DFT results

Compound & Space group & Theory & net magnetization [Bohr magnetons per atom] \\
\hline
POCl$_{5}$ & P1 & r2SCAN+D4 & 0.00 \\
KTiO$_{4}$B & P3 & GGA-PBE & 0.00 \\
Na3ScO3 & Pm-3m & r²SCAN & 0.00 \\
PdNa$_{2}$H$_{4}$ & I4/mmm & r²SCAN & 0.00 \\
MgFe2F6 & C2/m & r2SCAN+U & 0.44 \\
PtNiCa$_{2}$ & Fm$\bar{3}$m & r²SCAN & 0.00 \\
Ca2LuNbO6 & P21/c & r²SCAN & 0.00 \\
Mn$_{4}$NaO$_{8}$ & I4/m & r2SCAN+U & 1.00 \\